Computed values

Ca1 Co4 La1 (space group F-43m, #216), neutral La_Ca, 24-atom host supercell by r2SCAN → average nearest-neighbor outward relaxation at the defect site 0.053 angstrom, displacement d_max of the most displaced host atom 0.072 angstrom
Mg2Sc3Ag3 (space group P-1), neutral Mg-on-Ag antisite (8-fold site), 32-atom cell by r2SCAN → average nearest-neighbor outward relaxation at the defect site 0.095 angstrom, displacement d_max of the most displaced host atom 0.162 angstrom
Ag1 Bi2 O6 Pt1 (space group R3, #146), neutral Ag_Bi (site 2 of 2), 30-atom host supercell by PBEsol → average nearest-neighbor outward relaxation at the defect site 0.063 angstrom, displacement d_max of the most displaced host atom 0.464 angstrom
In2STe2 (space group Fdd2), neutral Te vacancy, 30-atom cell by HSE06 → average nearest-neighbor outward relaxation at the defect site 0.015 angstrom, displacement d_max of the most displaced host atom 1.499 angstrom
Ge2 Ni4 Sc3 Si2 (space group Immm, #71), neutral Ge_Si, 33-atom host supercell by r2SCAN → average nearest-neighbor outward relaxation at the defect site 0.048 angstrom, displacement d_max of the most displaced host atom 0.052 angstrom
PbBPO5 (space group P3121), neutral O vacancy (next to 1 P), 24-atom cell by HSE06 → average nearest-neighbor outward relaxation at the defect site -0.166 angstrom, displacement d_max of the most displaced host atom 0.348 angstrom
Cd7ZnSe5Te3 (space group P3m1), neutral Te-on-Cd antisite (site 7 of 7), 48-atom cell by HSE06 → average nearest-neighbor outward relaxation at the defect site 0.170 angstrom, displacement d_max of the most displaced host atom 0.272 angstrom
Ta2WMoS8 (space group P3m1), neutral W-on-Ta antisite (site 1 of 2), 48-atom cell by r2SCAN+D3(BJ) → average nearest-neighbor outward relaxation at the defect site -0.029 angstrom, displacement d_max of the most displaced host atom 0.043 angstrom
Nb3MoN4 (space group P-6m2), neutral N vacancy (next to 3 Mo and 3 Nb), 32-atom cell by r2SCAN → average nearest-neighbor outward relaxation at the defect site -0.032 angstrom, displacement d_max of the most displaced host atom 0.087 angstrom
Au1 La8 Zn2 (space group P-1, #2), neutral Au_Zn, 33-atom host supercell by r2SCAN → average nearest-neighbor outward relaxation at the defect site 0.001 angstrom, displacement d_max of the most displaced host atom 0.192 angstrom
Ag2 Al1 (space group Cm, #8), neutral Vac_Ag (site 1 of 4), 36-atom host supercell by r2SCAN → average nearest-neighbor outward relaxation at the defect site -0.050 angstrom, displacement d_max of the most displaced host atom 0.082 angstrom
MgTa3B8 (space group P6/mmm), neutral B vacancy (site 2 of 2), 48-atom cell by r2SCAN → average nearest-neighbor outward relaxation at the defect site -0.015 angstrom, displacement d_max of the most displaced host atom 0.063 angstrom
As6 Ga7 Sb1 (space group Imm2, #44), neutral Ga_As (site 3 of 3), 28-atom host supercell by r2SCAN → average nearest-neighbor outward relaxation at the defect site -0.006 angstrom, displacement d_max of the most displaced host atom 0.136 angstrom
Ag14 Au1 Zn1 (space group Amm2, #38), neutral Zn_Ag (site 1 of 7), 32-atom host supercell by r2SCAN → average nearest-neighbor outward relaxation at the defect site -0.026 angstrom, displacement d_max of the most displaced host atom 0.038 angstrom
WRu2Ni (space group P4/mmm), neutral Ni-on-W antisite, 32-atom cell by r2SCAN → average nearest-neighbor outward relaxation at the defect site -0.008 angstrom, displacement d_max of the most displaced host atom 0.010 angstrom
Ge4 Ni3 Rh1 (space group Pm, #6), neutral Vac_Ni (site 1 of 3), 32-atom host supercell by r2SCAN → average nearest-neighbor outward relaxation at the defect site -0.028 angstrom, displacement d_max of the most displaced host atom 0.118 angstrom
Ba3CaIr2O9 (space group P-3m1), neutral Ba vacancy (site 2 of 2), 30-atom cell by r2SCAN (remark: doubtful) → average nearest-neighbor outward relaxation at the defect site 0.044 angstrom, displacement d_max of the most displaced host atom 0.090 angstrom
SrVNiAs2 (space group I-4m2), neutral Ni vacancy, 25-atom cell by r2SCAN → average nearest-neighbor outward relaxation at the defect site 0.044 angstrom, displacement d_max of the most displaced host atom 0.044 angstrom
Ag2 Mo3 O16 Te3 (space group C2, #5), neutral Vac_O (site 4 of 8), 24-atom host supercell by r2SCAN → average nearest-neighbor outward relaxation at the defect site -0.313 angstrom, displacement d_max of the most displaced host atom 0.937 angstrom
Sc3InAl4N8 (space group Cm), neutral Al vacancy (site 2 of 4), 32-atom cell by r2SCAN → average nearest-neighbor outward relaxation at the defect site 0.130 angstrom, displacement d_max of the most displaced host atom 0.169 angstrom
In2Ga2PAs3 (space group C2), neutral Ga vacancy, 32-atom cell by r2SCAN → average nearest-neighbor outward relaxation at the defect site -0.185 angstrom, displacement d_max of the most displaced host atom 0.227 angstrom
Mn1 Pt2 Zr1 (space group P4/mmm, #123), neutral Pt_Zr, 32-atom host supercell by r2SCAN → average nearest-neighbor outward relaxation at the defect site -0.027 angstrom, displacement d_max of the most displaced host atom 0.141 angstrom
Ge3 Si2 Sn1 (space group P63mc, #186), neutral Vac_Ge (next to 4 Si), 36-atom host supercell by r2SCAN → average nearest-neighbor outward relaxation at the defect site -0.628 angstrom, displacement d_max of the most displaced host atom 2.200 angstrom
LaRh2GaGe (space group I4mm), neutral Ge-on-Rh antisite, 25-atom cell by r2SCAN → average nearest-neighbor outward relaxation at the defect site 0.071 angstrom, displacement d_max of the most displaced host atom 0.090 angstrom